Computed values

Crystal, Case, Method, Remark, Result
amorphous InGaZnO4 of low density (5.24 g/cm³), "Ga atom (bonded to 4 O at 1.79 to 1.86 Å), defect-free, quenched sample 5", LAK on r²SCAN geometries, such values missed their lab check; a learned potential made the glass, ⁷¹Ga quadrupole coupling C_Q (eQV_zz/h) 14.7 MHz
gas-phase dissociative ionization e⁻ + InMe(NMe3) → In(NMe3) + CH3⁺ + 2 e⁻, -, B2GP-PLYP-D3(BJ)//ωB97X-D3(BJ), not checked against measurements, reaction threshold energy from thermochemistry at 0 K 12.01 eV
the gas-phase abstraction Zn(C2H5)2 + H → Zn(C2H4)(C2H5) + H2, -, transition-state theory with Eckart tunneling on PBE0-D3(BJ)//ωB97X-D3(BJ), -, "log10 k at 100 °C (high-pressure limit, k in cm³ molecule⁻¹ s⁻¹) -12.1; log10 k at 200 °C (high-pressure limit, k in cm³ molecule⁻¹ s⁻¹) -11.7; log10 k at 300 °C (high-pressure limit, k in cm³ molecule⁻¹ s⁻¹) -11.5; log10 k at 400 °C (high-pressure limit, k in cm³ molecule⁻¹ s⁻¹) -11.3"
bcc Mo Σ5 (310)[001] symmetrical tilt grain boundary containing Al, "sitting substitutionally on Mo positions, solute excess counted as 3.19 solute atoms per nm²", LAK + Landauer transport, the same calculation in r2SCAN missed its lab check on pure metals' clean boundaries; may not be converged, solute-induced increase in specific grain boundary resistance 0.341 fΩ m²; AR 1.04 fΩ m²; average electron reflection coefficient 55.3 %; Landauer conductance per unit cross-sectional area 0.5292 ×10¹⁵ S/m²
an O vacancy near the interface of amorphous HfO2 on monolayer WSe2, "2.5 Å into the amorphous HfO2 from interface 1, total charge +1, reaction: H in the O vacancy → the vacancy + H on a nearby anion", HISS + transition-state theory with a kT/h prefactor, one path at one site in one model; not checked against measurements, "log10(kf/s⁻¹) with zero-point energy correction at 125 °C -16.9; log10(kf/s⁻¹) with zero-point energy correction at 400 °C -4.5; log10(k_reverse [s⁻¹]) at 125 °C, incl. ZPE 10.5; log10(k_reverse [s⁻¹]) at 400 °C, incl. ZPE 11.7"
a-SiO2 with a surface OH coverage of 4.1 per nm², "reaction [C4H7O2]* + Hf(NMe2)4 → NMe2* + [C4H7O2]Hf(NMe2)3 (Hf(NMe2)4 = tetrakis(dimethylamido)hafnium) at a full inhibitor layer of butanoic acid (bound by nPrCOOH + OH* → C4H7O2* + H2O; 3.4 per nm²), less one molecule per cell,, A = 1.45 nm² per cell", r²SCAN+rVV10, an unconfirmed saddle; one patch of a glass that a learned potential made; the slab has a lower form, TS bond length of the reacting Hf–O pair 3.21 Å; TS bond length of the reacting N–Si pair 2.95 Å; TS bond length of the reacting Hf–N pair 2.20 Å; TS bond length of the reacting O–Si pair 1.96 Å
monoclinic (P21/c) ZrO2 with Ca on 3.12% of the cation sites and Mo on 3.12% of the cation sites, "stress-free, one quasi-random Zr30CaMoO64 cell", HSE06, not checked against measurements, theoretical Eg (counting any defect levels) 3.19 eV
H interstitial in amorphous In-Ga-Zn-O (In:Ga:Zn = 1:2:1), -, HSE06 (relaxed in HSE06), "a learned potential made the glass; not checked against measurements; leaves out levels buried in the valence band; some of its traps are shallow in r2SCAN, and may ionise in a larger cell", "standard deviation over sites of the filled Kohn-Sham defect level (charge -1, as a hydroxyl beside two trapped electrons) 0.46 eV"